[GGA-PBE] W₂MoTa₂HfC₆ [Pm] (remark: doubtful: the cell and its end members may not have kept one structure): energy of mixing ΔE_mix (reference states: HfTa₂Mo₃C₆ and HfTa₂W₃C₆, both in space group Pm) = 0.695 meV per atom